Computed values

Q: What does DFT (r2SCAN) give for an O atom (bonded to 2 In and 2 Ga; to 1 In, 2 Ga and 1 Zn without the defect; 2.03 Å from the defect) at an O vacancy (charge +2; the missing O was bonded to 3 In; nearest metals In at 2.2 Å, In at 2.3 Å, In at 2.4 Å, Zn at 2.8 Å and Ga at 3.4 Å) in amorphous InGaZnO4 generated with a cooling rate of 3 K/ps (remark: such values missed their lab check; a learned potential made the glass; includes a lasting rearrangement of the glass)?
A: The C_Q (e²qQ/h) of ¹⁷O is 3.04 MHz and the electric field gradient asymmetry parameter is 0.64.